| Formula | Symmetry | Case | Functional | Remark | Calculated E_gap [eV] |
|---|---|---|---|---|---|
| Ag3TlZrS4 | No. 215 | - | LAK | - | 2.3 |
| LiAgScAlSe4 | No. 40 | - | DFT-HSE06 | - | 1.3 |
| BaCaHg2Bi4 | Imma | - | DFT-HSE06 | - | 0.0 |
| AuLi2 | No. 71 | - | PBEsol+D3+SOC | - | 0.0 |
| ZrPtSi3 | No. 10 | - | DFT-HSE06 | - | 0.0 |
| Au5Zn3 | No. 123 | +1.5% biaxial strain in the (001) plane | DFT (LDA) | - | 0.0 |
| Pt9AuSn2 | No. 123 | +3% biaxial strain in the (001) plane | r2SCAN+rVV10+SOC | - | 0.0 |
| Ag2ScAlS2Te2 | No. 5 | - | DFT-HSE06 | - | 1.9 |
| CuAlSTe | No. 1 | - | B1WC | - | 0.9 |
| PtN2O2 | No. 166 | - | DD-PBE0 | - | 3.5 |
| CH4N2S | P21/c | at 2 GPa | vdW-DF3-opt1 | - | 4.1 |
| B19 MoPt | - | - | HSEsol | - | 0.0 |
| Pd5CdSb | No. 123 | on the lattice of Pd5InSb | DFT-HSE06 | - | 0.0 |
| W2Co | Cmcm | - | BLYP | - | 0.0 |
| TiRhCoGa | No. 216 | - | PBEsol+DMFT | not the ground state | 0.0 |
| Cu3AsTe4 | No. 31 | +1.5% biaxial strain in the (001) plane | MS-PBEl | - | 0.0 |
| TaNbVO6 | No. 8 | spins 120° spiral | DFT-HSE06 | - | 1.7 |
| K3NaCl8F4 | I4/mmm | - | CAM-B3LYP | - | 7.1 |
| C3I3N3 | R-3c | at 1.5 GPa | DD-r2SCANH | - | 4.4 |
| Pb5MgSe3S3 | No. 123 | - | MN15 | doubtful | 2.0 |
| SrLu2HfO6 | R-3 | +2% biaxial strain in the (0001) plane | DFT-HSE06 | - | 5.3 |
| PuAu5 | No. 191 | - | DFT-HSE06 | - | 0.0 |
| Ti4Se3Te5 | No. 8 | - | rev-vdW-DF2 | - | 0.0 |
| Nb2RuCo3 | No. 166 | +1.5% biaxial strain in the (0001) plane | DFT-PBEsol | - | 0.0 |
| Rb3KMg2Pb2 | Pm | - | DFT-PBEsol | - | 0.0 |
| PtNi2In4 | No. 166 | +1.5% uniaxial strain along [0001] | DFT-PBEsol | - | 0.0 |
| Mg4ZnGa | No. 123 | +1.5% uniaxial strain along [100] | SCAN+rVV10 | - | 0.0 |
| LiHg2TlTe4 | I-42m | - | DFT-HSE06 | - | 0.8 |
| Ba3SrSi2O8 | No. 38 | - | DFT-HSE06 | - | 4.9 |
| AlBNSb | No. 156 | - | rev-vdW-DF2 | - | 0.0 |
| Co3Pd2Fe3 | No. 156 | - | DFT-HSE06 | - | 0.0 |
| NbPd2 | No. 71 | - | r2SCAN+D3(BJ)-ATM+SOC | - | 0.0 |